Computed values

| compound | case | theory | remark | Zn 2p3/2 binding energy shift relative to the substrate peak [eV] |
|---|---|---|---|---|
| pristine am-InGaZnO<sub>4</sub> surface | surface Zn atom (bonded to 3 O, and to N of the adsorbate; 1.6 Å below the adsorbate-free surface's top heavy atom; one of 2 alike) beside intact adsorbed N2H4, surface coverage 0.86 nm⁻² | PBEsol ΔSCF on r²SCAN+rVV10 geometries | its lab check passed, but had no case like this; one small patch, and a learned potential made the glass | 0.44 |